HfH(cyclo[CCHCHCHCH]) adsorbed on Hf/N-terminated HfN(100)
functional: rev-vdW-DF2
hafnium–hydrogen bond length in the adsorbate: 2.01 angstrom